Calculated properties

A Sb_Ge center in tetragonal Ta2V2GeSi in P4mm, tetragonal (substituted fraction x = 1/4) was studied in r2SCAN, where its unit cell dimension a equals 3.592 Å, its length of lattice vector c equals 7.054 Å, its average distance from the dopant site to its 9 nearest neighbors equals 2.714 Å and its relative variation of the volume per atom equals 2.297 %.